## Pb<sub>7</sub>Se<sub>2</sub>Te<sub>5</sub> (#12)
MACE-MPA-0 (machine-learned potential) results
bulk modulus: 39 GPa